DFT results

formula; space group; theory; remark; mixing enthalpy with respect to P-1 SiAsS and P-1 SnAsS [meV per atom]
SnSiAs2S2; No. 1; LDA; doubtful: it includes the strain energy of another functional's geometry; 3.878